1. one Ti atom on suspended single-layer 1H-MoTe2 with two vertically aligned Te vacancies, one per face: RPBE on r²SCAN+rVV10 geometries (remark: not checked against measurements; assumes that the spin changes freely; leaving the opening costs more) barrier to pass through the sheet from where it lands 1.04 eV
2. gaseous SiCl3(Me-amd), name: trichloro(N,N'-dimethylacetamidinato)silane: binary-encounter-Bethe (BEB) theory on Hartree-Fock orbitals with an ωB97M-V threshold (remark: not checked against measurements) total electron-impact ionization cross section at 70 eV 25.0 Å², total electron-impact ionization cross section at 100 eV 24.4 Å², total electron-impact ionization cross section at 200 eV 19.3 Å², total electron-impact ionization cross section at 500 eV 11.2 Å², total electron-impact ionization cross section at 1000 eV 6.79 Å²
3. hydroxylated anatase TiO2(001) surface bearing 4.7 terminal OH/nm², after 1.6 OH/nm² were substituted by Cl, reaction OH(surface) + HCl(g) → Cl(surface) + H2O(g), 1.28 nm² cell: r²SCAN+rVV10 (remark: not checked against measurements) mean reaction energy (from zero up to this coverage) -0.05 eV, mean reaction energy (from 0.8 per nm² up to this coverage) -0.01 eV
4. zinc-blende ZnTe, boron-on-tellurium substitution (B_Te), in the growth that favours it most, with chemical potentials relative to the elements of 0 eV for B and -1.07 eV for Te: r²SCAN+rVV10 with HSE06 band edges + a hydrogenic model with r²SCAN's band mass (remark: not checked against measurements) formation energy with Fermi level at valence band top (charge 0) 4.74 eV
5. a-Si3N4 with 4.3 NH2/nm² and 4.3 NH/nm², reaction [C2F3O2]* + HfCp(NMe2)3 → NMe2* + [C2F3O2]Hf(C5H5)(NMe2)2 (HfCp(NMe2)3 = (cyclopentadienyl)tris(dimethylamido)hafnium) at a full inhibitor layer of CF3COOH (bound by CF3COOH + NH2* → C2O2F3* + NH3; 3.4 per nm²), 1.16 nm² cell: ωB97M-V//r²SCAN+rVV10 (remark: not checked against measurements; its edge-sharing tetrahedra may be unusually reactive; one patch of a glass that a learned potential made; the slab has a lower form) reaction energy (from the separated reactants to the adsorbed products) -1.46 eV, reaction energy (from the separated reactants to the separated products) -0.88 eV
6. neutral Mo atom interacting with a neutral Xe atom in vacuum, lowest electronic state found, spin-unrestricted: scalar-relativistic r²SCAN expectation value of S² (0.8 Å apart) 2.01, expectation value of S² (0.9 Å apart) 2.01, expectation value of S² (1 Å apart) 2.01, expectation value of S² (1.1 Å apart) 2.01, expectation value of S² (1.2 Å apart) 2.02, expectation value of S² (1.3 Å apart) 6.01
7. amorphous 2:1:1 indium-gallium-zinc oxide, O atom (bonded to 2 In and 1 Zn; 3.09 Å from the defect) at interstitial H (charge -1; as H on metal; nearest metals Ga at 1.6 Å, Zn at 2.4 Å, In at 2.7 Å, In at 3.3 Å and In at 3.3 Å): DFT-r2SCAN (remark: not checked against measurements; a learned potential made the glass; usually not the lowest form at this charge; without the cell's charged background, about 0.2 eV higher per unit of positive charge; with the core hole its sign may differ) initial-state O 1s binding-energy shift (relative to its element's mean in the defect-free film) -0.62 eV, initial-state O 1s binding-energy shift (relative to the same atom without the defect) -0.07 eV
8. the gas-phase ligand exchange WOCl4 + Al(N(CH3)2)3 → WO(N(CH3)2)Cl3 + Al(N(CH3)2)2Cl: ωB97X-D3(BJ) W-Cl distance (reacting bond in the first reactant) 2.28 Å, W-Cl Mayer bond order (reacting bond in the first reactant) 1.10, Hirshfeld charge on the W in the first reactant 0.69 e, Al-N distance (reacting bond in the second reactant) 1.78 Å, Al-N Mayer bond order (reacting bond in the second reactant) 1.11, Hirshfeld charge on the Al in the second reactant 0.58 e
9. dimerized Si(100)-(2×1) surface saturated with one H atom per dimer atom, reaction Si-H* + SiH4 → Si-SiH3* + H2, 1.18 nm² cell: r²SCAN+rVV10 H-H distance at the transition state (a bond that the reaction forms) 1.06 Å, Si-Si distance at the transition state (a bond that the reaction forms) 2.52 Å, Si-H distance at the transition state (a bond that the reaction breaks, shorter of two) 1.66 Å, Si-H distance at the transition state (a bond that the reaction breaks, longer of two) 1.83 Å, lower bound on the transition state's imaginary frequency 1143 cm-1
10. gas-phase reaction TaCl5 + N2H4 → Ta(NH2NH)Cl4 + HCl: r²SCAN-D4//ωB97X-D3(BJ) (remark: the same calculation in ωB97M-V missed its lab check on activation energies) transition-state enthalpy at 298 K (relative to the separated reactants, singlet path, step 2 of 2) -42.4 kJ/mol
11. neutral Cl atom interacting with a neutral La atom in vacuum, lowest electronic state found, classical scattering by the repulsive part of the potential, by centre-of-mass energy: scalar-relativistic r²SCAN (remark: not checked against measurements) momentum-transfer cross section (at 100 eV) 4.72 Å², momentum-transfer cross section (at 300 eV) 2.83 Å², momentum-transfer cross section (at 1000 eV) 1.39 Å², momentum-transfer cross section (at 3000 eV) 0.679 Å²
12. a-Al2O3 with a surface OH coverage of 7.2 per nm², reaction OH* + BuNH2 → C4H10N* + H2O (BuNH2 = butylamine), 1.11 nm² cell, gas at 10 Pa: transition-state theory on optB88-vdW//r²SCAN+rVV10 (remark: r2SCAN+rVV10 missed its lab check on sticking probabilities; one patch of a glass that a learned potential made; the slab has a lower form) Arrhenius activation energy of the reaction from the adsorbed state (250 °C) 1.55 eV, log10 of the rate constant of the reaction from the adsorbed state in s⁻¹ (250 °C) -2.1, log10 of the reverse rate constant in s⁻¹ (250 °C) 10.0, log10 of the reaction probability per collision (250 °C) -4.8
13. amorphous InGaZnO4 of low density (5.53 g/cm³), In atom (with a share of the trapped electrons; neighbours O at 2.14, 2.18, 2.18 and 2.59 Å; nearest metal Zn at 2.64 Å; 2.88 Å from the defect) at an O vacancy holding one H (charge -1; as H on metal; the missing O was bonded to 1 Ga and 2 Zn; nearest metals Ga at 1.8 Å, Zn at 2.1 Å, Zn at 2.6 Å, In at 2.9 Å and Ga at 3.1 Å): LAK ΔSCF on r²SCAN geometries (remark: not checked against measurements; a learned potential made the glass; the structure isn't a minimum in HSE06; it may ionize in a larger cell; metals trap two of the electrons, and in HSE06 such forms are almost never as stable as charge +1; includes a lasting rearrangement of the glass; without the cell's charged background, about 0.2 eV higher per unit of positive charge) core-level In 3d binding-energy shift (relative to its element's mean in the defect-free film) -0.70 eV
14. Ir(111)-(2×2) with 0.25 ML of O in fcc sites, Hf atom (bonded to 3 N and 5 C, and to O of the surface) of intact adsorbed HfCp(NMe2)3, coverage 0.98 per nm²: RPBE ΔSCF on r²SCAN+rVV10 geometries (remark: not checked against measurements; less sure for a transition metal in a compound) core-level Hf 4f7/2 binding-energy shift (relative to Hf bonded to 3 N and 5 C in gaseous HfCp(NMe2)3, after adding the adsorbate-free surface's work function) 0.64 eV
15. non-crystalline In-Ga oxide of metal composition In:Ga = 1:2, H atom (neighbours Ga at 1.67 Å (which has 4 O), In at 2.04 Å (5 O); nearest O at 2.48 and 2.49 Å) at an O vacancy holding one H (charge 0; as H on metal; the missing O was bonded to 3 In and 1 Ga; nearest metals Ga at 1.8 Å, In at 2.2 Å, In at 2.4 Å, In at 2.8 Å and Ga at 3.0 Å): HSE06 on r²SCAN geometries (remark: a learned potential made the glass; this form is never the stable one in HSE06) net s spin on the atom (in its PAW sphere) 0.006 electrons
16. Y single atom + 2 V_S2 (adjacent columns) in free-standing 1H-MoS2 monolayer: RPBE on r²SCAN+rVV10 geometries (remark: the same calculation in r2SCAN+rVV10 missed its lab check; a lower state that displaces an atom of the sheet isn't counted) binding energy (at its deepest site, against the free atom, positive if bound) 5.15 eV, energy relative to an adatom on the pristine sheet (at its deepest site) -3.36 eV